W2SeTe3 in P-6m2, Bi substituting for W (site 1 of 3), 1 in 12 by r²SCAN+rVV10 → unit-cell parameter a 3.560 angstrom, c-axis length 27.61 angstrom, average nearest-neighbor distance at the 6-coordinate dopant site 2.873 angstrom, relative change in volume per atom 3.798 %
Al5P2Sb3 in R3m by DFT-r2SCAN → unit-cell parameter a 4.168 angstrom, c-axis length 51.23 angstrom
In3GaAsSb3 in R3m, In-site Cd (CdIn) (next to 3 As and 1 Sb), 1/12 substitution by DFT-r2SCAN → unit-cell parameter a 4.466 angstrom, c-axis length 44.19 angstrom, average nearest-neighbor distance at the 4-coordinate dopant site 2.713 angstrom, relative change in volume per atom -0.459 %
Pt5AgZn6 in Cmmm by DFT-r2SCAN → unit-cell parameter a 4.030 angstrom, lattice constant b 12.09 angstrom, c-axis length 7.065 angstrom
SrB2PbO6 in R-3 by DFT-r2SCAN → unit-cell parameter a 5.032 angstrom, c-axis length 17.30 angstrom
TiV2MoO6 in R3, Ti-site Nb (Nb_Ti), 1/4 substitution by DFT-r2SCAN (remark: doubtful) → unit-cell parameter a 5.038 angstrom, c-axis length 14.45 angstrom, average nearest-neighbor distance at the 6-coordinate dopant site 2.022 angstrom, relative change in volume per atom 1.081 %
TaNb2CN2 in P-6m2, Nb-site W (WNb) (next to 3 C and 3 N), 1/16 substitution by DFT-r2SCAN → unit-cell parameter a 2.999 angstrom, c-axis length 16.58 angstrom, average nearest-neighbor distance at the 6-coordinate dopant site 2.184 angstrom, relative change in volume per atom -0.369 %
AuCuIn in I4mm, In-site Sn (SnIn), x_Sn = 20% by DFT-r2SCAN → unit-cell parameter a 3.537 angstrom, c-axis length 8.325 angstrom, average nearest-neighbor distance at the 10-coordinate dopant site 2.862 angstrom, relative change in volume per atom 1.664 %
ZrSn2Se6, 2D form by DFT-r2SCAN → unit-cell parameter a 6.663 angstrom, thickness between the outermost atoms 3.138 angstrom
Ga2AsSb in I-42d by DFT-r2SCAN → unit-cell parameter a 5.914 angstrom, c-axis length 11.74 angstrom
YAu3Ga2 in P-1 by DFT-PBEsol → unit-cell parameter a 4.419 angstrom, lattice constant b 6.569 angstrom, c-axis length 8.201 angstrom
chalcopyrite CuAlS2, Bi substituting for Al, 1 in 10 by DFT-r2SCAN → unit-cell parameter a 5.326 angstrom, c-axis length 10.65 angstrom, average nearest-neighbor distance at the 4-coordinate dopant site 2.666 angstrom, relative change in volume per atom 2.875 %
In7GaSe5S3 in P3m1, In-site Al (AlIn) (site 1 of 7), x_Al = 4.76% by r²SCAN+D3(BJ) → unit-cell parameter a 3.913 angstrom, c-axis length 33.25 angstrom, average nearest-neighbor distance at the 4-coordinate dopant site 2.405 angstrom, relative change in volume per atom -0.805 %
chalcopyrite AgAlTe2, Al-site Co (CoAl), 1/8 substitution by DFT-r2SCAN → unit-cell parameter a 6.336 angstrom, c-axis length 12.15 angstrom, average nearest-neighbor distance at the 4-coordinate dopant site 2.566 angstrom, relative change in volume per atom -0.960 %
Ba2Cd2Sb3 in C2/m, Cd-site In (InCd) (site 1 of 2), 1/8 substitution by DFT-r2SCAN → unit-cell parameter a 18.16 angstrom, lattice constant b 4.902 angstrom, c-axis length 13.58 angstrom, average nearest-neighbor distance at the 4-coordinate dopant site 2.935 angstrom, relative change in volume per atom 0.536 %
La5Ni2Al in Fmmm, Fe substituting for Ni, 1 in 8 by DFT-PBEsol → unit-cell parameter a 11.11 angstrom, lattice constant b 11.10 angstrom, c-axis length 13.40 angstrom, average nearest-neighbor distance at the 9-coordinate dopant site 2.912 angstrom, relative change in volume per atom -0.141 %
Sr3Sn2O7 in Cmcm, Au substituting for Sn, 1 in 4 by DFT-r2SCAN → unit-cell parameter a 20.35 angstrom, lattice constant b 5.855 angstrom, c-axis length 5.738 angstrom, average nearest-neighbor distance at the 6-coordinate dopant site 2.075 angstrom, relative change in volume per atom 0.346 %
W2Ir9Pd in P4/mmm by DFT-r2SCAN → unit-cell parameter a 3.874 angstrom, c-axis length 11.56 angstrom
HfWSi in Pnma, Hf-site Ti (TiHf), 1/8 substitution by DFT-r2SCAN → unit-cell parameter a 6.883 angstrom, lattice constant b 3.487 angstrom, c-axis length 8.143 angstrom, average nearest-neighbor distance at the 15-coordinate dopant site 3.050 angstrom, relative change in volume per atom -0.909 %
Cd5HgSe6 in R3 by DFT-r2SCAN → unit-cell parameter a 7.525 angstrom, c-axis length 21.28 angstrom
H-phase Ti2AlC, Ti-site Sn (SnTi), 1/16 substitution by DFT-r2SCAN → unit-cell parameter a 3.068 angstrom, c-axis length 13.75 angstrom, average nearest-neighbor distance at the 3-coordinate dopant site 2.357 angstrom, relative change in volume per atom 0.924 %
W2Mo3AlN6 in P3m1 by DFT-r2SCAN → unit-cell parameter a 2.958 angstrom, c-axis length 18.23 angstrom
Ti3Pd5 in P4/mmm, Ti-site Cd (CdTi) (next to 9 Pd and 5 Ti), x_Cd = 16.7% by DFT-r2SCAN → unit-cell parameter a 3.262 angstrom, c-axis length 11.65 angstrom, average nearest-neighbor distance at the 14-coordinate dopant site 2.941 angstrom, relative change in volume per atom 0.980 %
chalcopyrite MgGeAs2, As-site Cl (ClAs), 1/16 substitution by DFT-r2SCAN → unit-cell parameter a 5.960 angstrom, c-axis length 11.29 angstrom, average nearest-neighbor distance at the 4-coordinate dopant site 2.725 angstrom, relative change in volume per atom 1.767 %
InAlS2 in C2 by DFT-PBEsol → unit-cell parameter a 10.78 angstrom, lattice constant b 5.810 angstrom, c-axis length 7.036 angstrom, density 3.347 g/cm³, average nearest-neighbor distance 2.425 angstrom, ∠(a, c) of the conventional cell 111.9 degrees
SrHOBr in P63mc by DFT-HSE06 → unit-cell parameter a 4.199 angstrom, c-axis length 10.67 angstrom, density 3.762 g/cm³, average nearest-neighbor distance 1.846 angstrom, separation of the closest pair of atoms 0.964 angstrom
open-framework Si (Si24) in Cmcm, substitutional Fe atom (FeSi) (site 1 of 3), 1/36 substitution by DFT-r2SCAN → unit-cell parameter a 3.819 angstrom, lattice constant b 10.68 angstrom, c-axis length 12.69 angstrom, average nearest-neighbor distance at the 4-coordinate dopant site 2.270 angstrom, relative change in volume per atom -0.657 %
Mg5Au4Ge in P4/mmm by DFT-r2SCAN → unit-cell parameter a 3.246 angstrom, c-axis length 16.89 angstrom
Hf2ZnC in Cmcm by DFT-r2SCAN → unit-cell parameter a 3.257 angstrom, lattice constant b 17.09 angstrom, c-axis length 4.493 angstrom, density 11.54 g/cm³, average nearest-neighbor distance 2.344 angstrom, separation of the closest pair of atoms 2.244 angstrom
CaMg4La5 in P4/mmm by DFT-r2SCAN → unit-cell parameter a 4.008 angstrom, c-axis length 20.77 angstrom, density 4.141 g/cm³, average nearest-neighbor distance 3.470 angstrom, separation of the closest pair of atoms 3.403 angstrom
Heusler MnCo2Ge, Co-site Fe (FeCo), 1/16 substitution by DFT-PBEsol → unit-cell parameter a 5.649 angstrom, average nearest-neighbor distance at the 8-coordinate dopant site 2.439 angstrom, relative change in volume per atom -0.196 %
In2GaP2As in P-3m1, Se substituting for As, 1 in 4 by DFT-r2SCAN → unit-cell parameter a 3.833 angstrom, c-axis length 9.521 angstrom, average nearest-neighbor distance at the 6-coordinate dopant site 2.856 angstrom, relative change in volume per atom 0.463 %